Simulation summary

Within DFT (r2SCAN), vacancy-mediated Sc diffusion in TiN (Fm-3m, No. 225) (on Ti's site, paired with a vacancy of Ti) is found to have a Bader charge of Sc in the lowest-energy configuration of 1.78 e, a local magnetic moment on Sc in the most stable configuration of 0 Bohr magnetons, a relaxation volume Ω_rel of the lowest-energy state of 0.1 Å^3 and a minimum Sc-N distance in the ground state of 2.16 Å.
Vacancy-mediated Sc diffusion in Ag (Fm-3m, No. 225) (on Ag's site, paired with a vacancy of Ag) was studied in DFT (r2SCAN), where its Bader charge of Sc in the lowest-energy configuration equals 1.61 e, its local magnetic moment on Sc in the most stable configuration equals 0 Bohr magnetons, its relaxation volume Ω_rel of the lowest-energy state equals -2.3 Å^3 and its minimum Sc-Ag distance in the ground state equals 2.91 Å.